Simulation summary

bulk solid phase of ZrF4 (space group C2/c), etch reaction ZrF4(s) + NH3(g) → ZrF4(NH3)(g) by RPBE//r²SCAN+rVV10 (remark: only r2SCAN+rVV10 has a lab check's verdict) -> overall energy of reaction per atom etched -0.31 eV
single Ti adatom on a free-standing pristine 1T-PtSe2 monolayer by r²SCAN+rVV10 (remark: this method missed its lab check; may not be converged) -> energy of the transition state for crossing the sheet, with the free atom as zero -3.95 eV, transition-state energy for passing through the sheet, relative to bulk Ti 0.93 eV
2H-AlN, O_N-S_N pair, charge state 0 by DFT-r2SCAN (remark: such values missed their lab check) -> N 1s XPS binding energy shift from the pristine host (initial-state approximation, one atom 5.0 Å away from the defect center) 0.28 eV
hydroxylated α-cristobalite SiO2(101) with 4.9 single silanols per nm², reaction O-WF5* + Si2H6 → O-WHF4* + SiH2(SiH3)F (ligand swap with a co-reactant; following O-H* + WF6 → O-WF5* + HF; the grafted W is bonded to one O of the surface), 1.63 nm² surface cell by r²SCAN+rVV10 -> W-H bond length of the newly formed bond in the product 1.68 Å
beta-Si3N4, Hg_Si center, most stable configuration of each charge state by DFT-HSE06 (remark: the supercell may bias an open shell's anisotropy; not checked against measurements) -> ε(0/-1) − E_VBM at ΔV/V = -1.5% (hydrostatic) 0.872 eV, ε(0/-1) − E_VBM at ΔV/V = +1.5% (hydrostatic) 0.899 eV, (0/-1) charge transition level above the VBM at -2% biaxial strain in the (001) plane 0.828 eV, (0/-1) charge transition level above the VBM at -1% strain under uniaxial stress along [100], most favorable defect orientation 0.882 eV, (0/-1) charge transition level above the VBM at +1% strain under uniaxial stress along [100], most favorable defect orientation 0.906 eV
H/Ge(111) at a coverage of one H on every top-layer Ge atom, etch step (*Ge)3GeF + HF(g) + H2O(g) → (*Ge)2GeF2 + *GeH + H2O(g) (HF breaking the Ge-Ge back bond, with H2O as the proton's relay), 1.25 nm² surface cell by rev-vdW-DF2//r²SCAN+rVV10 (remark: not checked against measurements) -> energy change on co-adsorbing the two unreacted molecules (negative means bound) -0.91 eV, reaction energy ΔE_r (free reactants → free products) 0.35 eV, ΔE (separated reactants → adsorbed products) 0.06 eV, energy required to desorb the volatile reaction product 0.29 eV
*Ir(CH2CHCHCH2) → *Ir(CH2CHCCH2) + *H over Ir(111) by harmonic transition-state theory on r²SCAN+rVV10//rev-vdW-DF2 (remark: the same calculation in rev-vdW-DF2 missed its lab check on barriers) -> log10 k_fwd (s⁻¹) at 200 °C 5.0, log10 k_fwd (s⁻¹) at 300 °C 6.2, log10 k_fwd (s⁻¹) at 400 °C 7.0, log10 of the reverse rate constant in s⁻¹ at 300 °C, per site at unit coverages 6.4
OH-terminated β-Ga2O3(010) with 5.8 terminal OH/nm² plus 5.8 bridging OH/nm², reaction O-H* + GaEt3 → O-GaEt2* + C2H6 (first ligand exchange), 1.37 nm² surface cell by r²SCAN+rVV10 -> zero-point vibrational contribution to the activation energy out of the adsorbed precursor state -0.09 eV, zero-point energy correction to the transition-state energy relative to the separated reactants -0.08 eV, zero-point vibrational contribution to ΔE_ads in the pre-reaction state 0.02 eV, ZPE(separated products) − ZPE(separated reactants) 0.00 eV
BBB on Al-terminated gamma-TiAl(110) by rev-vdW-DF2 -> Bader charge on the adsorbate (net) -3.74 e, work function change upon adsorption at one adsorbate per 1.37 nm² 0.15 eV, highest adsorbate normal-mode frequency (harmonic approximation) 1180 1/cm
EI fragmentation CuI + e⁻ → I⁺ + Cu + 2e⁻ in the gas phase by ωB97M-V//ωB97X-D3(BJ) (remark: not checked against measurements; includes a large, rough spin-orbit shift) -> thermochemical reaction threshold ΔE(0 K) 13.11 eV
amorphous indium-zinc oxide (1:5 In:Zn), Zn atom (neighbours O at 1.97, 1.97, 1.99 and 2.02 Å; nearest metal Zn at 2.89 Å; 3.48 Å from the defect) at an O vacancy (charge +2; the missing O was bonded to 4 Zn; nearest metals Zn at 1.9 Å, Zn at 2.0 Å, Zn at 2.1 Å, Zn at 2.5 Å and Zn at 2.9 Å) by LAK on r²SCAN geometries (remark: such values missed their lab check; a learned potential made the glass) -> ⁶⁷Zn quadrupole coupling constant (C_Q) -13.5 MHz, electric field gradient asymmetry parameter 0.79
amorphous In-Ga-Zn oxide (In:Ga:Zn = 3:1:1), H atom (neighbours In at 1.70 Å (which has 3 O); nearest O at 2.33 and 2.49 Å; H at 2.29 Å) at an O vacancy holding two H (charge 0; as two H on metals; the missing O was bonded to 3 In and 1 Ga; nearest metals Ga at 1.8 Å, In at 2.3 Å, In at 2.7 Å, In at 2.7 Å and In at 3.4 Å) by LAK on r²SCAN geometries (remark: such values missed their lab check, which had only other elements; a learned potential made the glass) -> electric quadrupole coupling constant C_Q of the ²H nucleus 0.076 MHz, electric field gradient asymmetry parameter 0.10
the reactant complex of the gas-phase protolysis IrF6 + CH3OH → Ir(CH3O)F5 + HF, quartet by r²SCAN-D4//ωB97X-D3(BJ) (remark: not checked against measurements; strong spin-orbit coupling is left out) -> relative enthalpy at 298 K (vs. separated reactants) 20.4 kJ mol⁻¹
elementary step *WF6 + *BH2 → *WF5 + *BH2F on the W(110) surface by harmonic transition-state theory on rev-vdW-DF2 (remark: this method missed its lab check on barriers; an adsorbed state has a lower form, perhaps behind a barrier; the path may rise further; only an estimate, as no saddle converged; further bonds break past the saddle) -> 200 °C forward rate constant per site at unit coverages, log10(k/s⁻¹) 7.8, 300 °C forward rate constant per site at unit coverages, log10(k/s⁻¹) 8.4, 400 °C forward rate constant per site at unit coverages, log10(k/s⁻¹) 8.9
adsorbed CCHCO on Ni(111) by rev-vdW-DF2 -> d(C_ads–Ni_surf), shortest 1.82 Å, d(O_ads–Ni_surf), shortest 2.02 Å, largest C-C bond length inside the adsorbate 1.45 Å, adsorbate C–H bond length 1.10 Å, adsorbate C–O bond length 1.27 Å
amorphous Si3N4 surface with 4.3 NH2 and 4.3 NH groups per nm², as against an amorphous SiO2 surface with 4.1 OH groups per nm², initial uptake of HfCl4 after the inhibitor bis(dimethylamino)dimethylsilane (100 Pa; a full layer wherever it stays), precursor partial pressure 10 Pa by transition-state theory on ωB97M-V//r²SCAN+rVV10 (no better than guessing on published processes) (remark: r2SCAN+rVV10 missed its lab check on sticking probabilities; first steps on ideal surfaces, not a film's selectivity; one patch of a glass that a learned potential made; the slab has a lower form; this approach missed its lab check on selectivity; uptake on Si3N4 may be too high; uptake on SiO2 is rough) -> log10 of the Si3N4/SiO2 uptake rate ratio at 150 °C 0.0, log10 of the Si3N4/SiO2 uptake rate ratio at 250 °C 0.0, log10 of the Si3N4/SiO2 uptake rate ratio at 350 °C 0.0
clean Cu(111), reaction [C5H9O2]* + Hf(NMe2)4 → NMe2* + [C5H9O2]Hf(NMe2)3* (Hf(NMe2)4 = tetrakis(dimethylamido)hafnium) at a full inhibitor layer of pivalic acid (bound by tBuCOOH → C5H9O2* + ½ H2; 3.4 per nm²), less one molecule per cell,, 1.48 nm² supercell by rev-vdW-DF2//r²SCAN+rVV10 (remark: not checked against measurements; a product has no bond to the surface, and might desorb) -> energy change of reaction from isolated reactants to adsorbed products -1.29 eV
otherwise H-terminated Si(110), reaction Cl* + H* → HCl(g) (recombinative desorption) at two bonded surface atoms (Si-Cl and Si-H), 1.25 nm² surface cell by transition-state theory on RPBE//r²SCAN+rVV10 (remark: r2SCAN+rVV10 missed its lab check on barriers; the products lie above the transition state) -> lg(k/s⁻¹) at 400 °C -5.1, lg(k/s⁻¹) at 600 °C -0.7, lg(k/s⁻¹) at 800 °C 2.0, lg(k/s⁻¹) at 1000 °C 3.9
reaction RhCp(CO)2* → Rh(cyclo[CCHCHCHCH])(CO)2* + H* on Rh(111) precovered with 1.3 (Cp) per nm², surface cell area 1.57 nm² by optB88-vdW//rev-vdW-DF2 (remark: the same calculation in rev-vdW-DF2 missed its lab check on clean surfaces' barriers; the barrier may be too high, as the path starts above the reactants' lowest state; the clean surface's value is doubtful) -> E_TS(covered) − E_TS(clean), both relative to the gas phase 0.00 eV
Si–Ge bond cleavage in Si(OH)3-GeH3 (a cluster model of SiGe) by OH⁻ in aqueous solution, microsolvated by 3 extra waters, 1 mol/L etchant, associative route by LC-ωPBE-D3(BJ)/SMD//B3LYP-D4 (remark: this method missed its lab check) -> G_rel of the reactant complex (RC) at 25 °C, with the infinitely separated reactants set to zero -10.3 kJ mol⁻¹, G(TS1) − G(separated reactants) for Si–O bond formation with H transfer at 25 °C 44.7 kJ mol⁻¹, G_rel of the 1st intermediate (adduct, T = 25 °C, referenced to separated reactants) 15.2 kJ mol⁻¹, relative free energy of TS2 at 25 °C (Si-Ge cleavage, separated reactants taken as zero) 25.0 kJ mol⁻¹, relative free energy of the bond-cleaved second intermediate bearing a new group on its center (25 °C, sum of isolated reactants set to zero) -19.3 kJ mol⁻¹, G(TS3, H transfer) − G(isolated reactants) at 25 °C -8.1 kJ mol⁻¹
C at the asymmetric 52.2° grain boundary (3 -4 0)/(2 -11 10) (Σ75) in bcc Mo, lowest arrangement found, 2.69 solute atoms per nm² by RPBE (remark: not checked against measurements) -> average segregation energy per solute atom, referenced to the solute's most stable site in bulk Mo (negative = bound) -1.95 eV
polar orthorhombic (Pca21) HfO2 with Ti on 18.8% of the cation sites, stress-free, one quasi-random Hf26Ti6O64 cell, uniform polarization reversal with the polar and spacer layers swapping roles by DFT-r2SCAN (remark: the same calculation in r2SCAN+rVV10 missed its lab check; real films switch at far lower fields) -> theoretical intrinsic coercivity from the steepest slope of the polarization-reversal path, forward 14.1 MV/cm, backward intrinsic coercive field (maximum-slope estimate from the switching path) 16.0 MV/cm
the reaction C2H6* → 2 CH3* on Si-terminated tetragonal WSi2(112) by harmonic transition-state theory on optB88-vdW//rev-vdW-DF2 (remark: the same calculation in rev-vdW-DF2 missed its lab check on barriers) -> log10 k_fwd (s⁻¹) at 200 °C -8.9, log10 k_fwd (s⁻¹) at 300 °C -5.2, log10 k_fwd (s⁻¹) at 400 °C -2.5, log10 of the reverse rate constant in s⁻¹ at 300 °C, per site at unit coverages -16.3, log10 of the probability of reaction per surface impingement from the gas at 300 °C -16.7
anosovite-type Ta3N5, Al_Ta center, 8f position, CN = 6 (N), average neighbour distance 2.09 Å by r²SCAN with HSE06 band edges -> zero-phonon line (ZPL) for hole capture at q = +1 1.19 eV, relaxation energy E_rel (hole capture, initial charge +1) 0.70 eV, mean phonon energy E_ph for capture of a hole by the +1 charge state 82 meV, lower-bound Huang-Rhys factor for capture of a hole by the defect with charge +1 8.5, classical barrier for nonradiative hole capture in charge state +1 0.09 eV
amorphous In-Ga-Zn-O (In:Ga:Zn = 4:2:3), Zn atom (bonded to 4 O; 3.11 Å from the defect) at an O vacancy holding one H (charge -1; as H on metal; the missing O was bonded to 3 In; nearest metals In at 1.7 Å, In at 2.1 Å, In at 2.3 Å, Ga at 3.0 Å and Zn at 3.1 Å) by LAK on r²SCAN geometries (remark: such values missed their lab check; a learned potential made the glass; it may ionize in a larger cell; metals trap two of the electrons, and in HSE06 such forms are almost never as stable as charge +1) -> ⁶⁷Zn quadrupole coupling constant (C_Q) 25.6 MHz
hydrogenated amorphous silicon, with 10% H (modelled as H12Si108), reaction Si-H + H2 → Si-H + H2 of one molecule with one Si-H bond, at one 1.5 Å bond picked as typical, with the attacked Si bonded to H at 1.50, Si at 2.38, Si at 2.39 and Si at 2.41 Å, and the leaving H to 1 Si by r²SCAN on r²SCAN+rVV10 geometries (remark: barely checked against measurements; a learned potential made the glass; other bonds change too; probably about 0.2 eV too low, to judge by coupled cluster on molecules) -> barrier height from the molecule's lowest-energy configuration adjacent to the bond 2.35 eV
Ir_1 on clean InP(110) by r²SCAN+rVV10 (remark: this method missed its lab check on metal adatoms; one such structure, met by chance) -> adsorption energy vs. the gas-phase atom in the incorporated or restructured geometry -6.338 eV
amorphous indium-gallium oxide (1:1 In:Ga), Ga atom (bonded to 5 O; to 4 O without the defect; 2.66 Å from the defect) at interstitial H (charge +1; as a hydroxyl; nearest metals In at 2.7 Å, Ga at 2.7 Å, In at 2.7 Å, Ga at 2.8 Å and In at 2.9 Å) by DFT-r2SCAN (remark: such values missed their lab check; a learned potential made the glass; includes a lasting rearrangement of the glass) -> nuclear quadrupole coupling constant C_Q of ⁷¹Ga -11.5 MHz, electric field gradient asymmetry parameter 0.62
pair of neutral Zn and Cd atoms in vacuum, most stable electronic state found within the spin-unrestricted approach by scalar-relativistic r²SCAN -> excess of α over β electrons at an interatomic distance of 2.4 Å 0.00, excess of α over β electrons at an interatomic distance of 2.6 Å 0.00, excess of α over β electrons at an interatomic distance of 2.8 Å 0.00, excess of α over β electrons at an interatomic distance of 3 Å 0.00
cubic C (space group No. 227), [111] tensile deformation with full transverse and shear relaxation by DFT-r2SCAN -> σ_true at 1% tensile strain 11.9 GPa, σ_true at 2.5% tensile strain 28.3 GPa, σ_true at 5% tensile strain 51.5 GPa, σ_true at 7.5% tensile strain 69.3 GPa, σ_true at 10% tensile strain 81.4 GPa, σ_true at 12.5% tensile strain 86.4 GPa
the aqueous cleavage of the Si-O bond of Si(OH)2-O in the ring Si(OH)2O(Si(OH)2O)2 (a cluster model of strained SiO2) by acid hydrolysis with H3O⁺, 3 further explicit waters, etchant at 1 mol/L, an alternative to the lowest path found, associative path by ωB97M-V/SMD//B3LYP-D4 (remark: this method missed its lab check; probably too high, as the hydronium must stay beside the bond) -> overall free-energy barrier ΔG‡ (25 °C, largest climb from the reactants or any earlier minimum) 92.7 kJ mol⁻¹
near-interfacial V_O defect containing 2 added H atoms, a-Al2O3 on a-InGaZn4O7, d_int = 0.2 Å (in a-Al2O3, from interface #1) by DFT-HSE06 (remark: one site in one model; one charge is only metastable; its depth differs with its charge; this method missed its lab check) -> (+2/+1) charge transition level above the a-InGaZn4O7 VBM 5.26 eV, (+2/0) charge transition level above the a-InGaZn4O7 VBM 2.93 eV